ferroelectric orthorhombic HfO2, Sc_Hf–H_i pair, charge -1, spin 1/2, about C1 symmetry, nucleus: Hf with 7 O at 2.05 to 2.22 Å, 4.68 Å from the atom with the most spin by HSE06 (remark: this charge is never the stable one; the electron may be partly the host's own) → Voronoi atomic spin population ρ 0.015 electrons, Ns↑ − Ns↓ in the atom's PAW sphere 0.001 electrons, net p-electron spin within the atom's projector augmented-wave sphere 0.001 electrons, Nd↑ − Nd↓ in the atom's PAW sphere 0.014 electrons